DFT results

Crystal; Symmetry; Case; Theory; Mean atomic volume [Å^3/atom]
In2Rh4HfSi; P4/mmm, #123; +2% biaxial strain parallel to (001); r²SCAN+SOC; 15.8
Mg2Fr4Se3O; Cm, #8; -; r²SCAN; 36.0